{"compound": "Si3Ge (P-4m2) with Cd on 2.08% of the Si sites (7.5×10²⁰ cm⁻³)", "system": "ordered alloy, periodic array of neutral dopants, site beside 2 Si and 2 Ge, at the undoped r2SCAN lattice, a competing form, moved to the site beside 4 Si, site symmetry -42m", "method": "r2SCAN meta-GGA", "remark": "not checked against measurements", "energy difference from the preferred form (site symmetry mm2) [eV]": 0.24, "average Cd nearest-neighbor distance [Å]": 2.511, "Cd displacement from the substitutional site [Å]": 0.00, "magnetic moment per impurity atom [Bohr magnetons]": 0.51}